Simulation summary

formula  symmetry  system  method  remark  core-level Al 2p binding-energy shift (relative to the perfect crystal) [eV]
α-aluminum(III) oxide  R-3c  pair made of the H interstitial and a vacancy on the O sublattice, charge +1, atom: Al with 5 O at 1.84 to 1.95 Å and 1 H at 1.91 Å, 1.9 Å from the defect  PBEsol ΔSCF on r²SCAN geometries  such values missed their lab check, which had only other elements; the H fills the vacancy  0.50